formula; case; method; minimum ligand O–Ge bond order (Wiberg); maximal Wiberg bond index from Ge to a ligand O atom; minimum Ge–OH Wiberg bond order; WBI_max(Ge–OH)
aqueous [Ge(H3SiO4)2(OH)3]⁻; "trigonal bipyramidal, singlet, ligand bound by 2 O, protonated at O ×6; ligand, in any protonation state: silicate"; ωB97M-V/SMD//B3LYP-D4 with no outer waters; 0.55; 0.63; 0.57; 0.72